{"compound": "o-hafnium oxide", "space_group": "Pca2₁", "system": "interstitial oxygen next to a titanium-on-hafnium substitution (Oᵢ–Ti_Hf), charge -1, spin 1/2, about C1 symmetry, nucleus: Hf with 8 O at 2.05 to 2.39 Å, 4.37 Å from the atom with the most spin", "method": "r2SCAN on HSE06 geometries", "remark": "this charge is never the stable one; the electron may be partly the host's own; the isotropic part lacks core polarization", "¹⁷⁷Hf isotropic hyperfine parameter a_iso [MHz]": -0.06, "dipolar ¹⁷⁷Hf hyperfine coupling constant T (A∥ = a_iso + 2T) [MHz]": 2.44}